1. tetragonal Ag₃Ni₃Sn₂ (space group No. 99): LAK density of electronic states g(E) within roughly 0.2 eV on either side of the Fermi level 0.534 states/eV per atom
2. tetragonal IrTaTi₂ (space group No. 131): DFT-PBEsol density of electronic states g(E) within roughly 0.2 eV on either side of the Fermi level 1.035 states/eV per atom, relative energy E_rel (reference: Ama2 structure) 5.93 meV per atom
3. tetragonal Al₂NiPt₂Ru₃ (space group No. 123), [001]–[110] shear strain: +3.6%: LAK density of electronic states g(E) within roughly 0.2 eV on either side of the Fermi level 0.929 states/eV per atom
4. trigonal Al₃CoNi (space group No. 156), lattice fixed to that of Al₃NiPt: MS0 density of electronic states g(E) within roughly 0.2 eV on either side of the Fermi level 0.646 states/eV per atom
5. monoclinic Ge₄NiPd₅ (space group No. 6), [100] axis strained by +1.5%, remaining dimensions unchanged: DFT-r2SCAN density of electronic states g(E) within roughly 0.2 eV on either side of the Fermi level 0.198 states/eV per atom, strain energy E_s 2.039 meV per atom, uniaxial normal stress (compression negative) 2.662 GPa
6. tetragonal BaPb₃Rh (space group No. 107): vdW-DF-C09 density of electronic states g(E) within roughly 0.2 eV on either side of the Fermi level 0.460 states/eV per atom
7. β-Sn (space group No. 141), uniaxially strained by +2.4% along [001]: SCAN density of electronic states g(E) within roughly 0.2 eV on either side of the Fermi level 0.460 states/eV per atom, average v_F 12.76 10⁵ m/s
8. rhombohedral InSr (space group No. 166), CuPt-type starting geometry: DFT-HSE06 density of electronic states g(E) within roughly 0.2 eV on either side of the Fermi level 0.700 states/eV per atom, average v_F 5.675 10⁵ m/s, second-order elastic constant C11 32.75 GPa, second-order elastic constant C12 15.44 GPa, second-order elastic constant C13 13.58 GPa, second-order elastic constant C33 66.48 GPa
9. cubic NiReSn (space group No. 216), lattice fixed to that of MnNiSn: DFT (LDA) density of electronic states g(E) within roughly 0.2 eV on either side of the Fermi level 1.853 states/eV per atom, average v_F 1.286 10⁵ m/s, spin polarisation near the Fermi level -37.56 %, maximum local spin moment 0.622 μ_B
10. RuZrNbN2 (space group R3m), -3% uniaxial strain along [0001]: TM density of electronic states g(E) within roughly 0.2 eV on either side of the Fermi level 0.619 states/eV per atom
11. tetragonal BaMnP₂V (space group No. 119), (001) in-plane biaxial strain of -0.75%: DFT-PBEsol (remark: doubtful) density of electronic states g(E) within roughly 0.2 eV on either side of the Fermi level 0.597 states/eV per atom, spin polarisation near the Fermi level -28.89 %, maximum local spin moment 1.920 μ_B, strain energy E_s 0.645 meV per atom, mean in-plane stress (negative in compression) -0.625 GPa
12. orthorhombic NbRh₂Zr₂ (space group No. 71), lattice fixed to that of Zr₂NbCo₂: BEEF-vdW density of electronic states g(E) within roughly 0.2 eV on either side of the Fermi level 0.861 states/eV per atom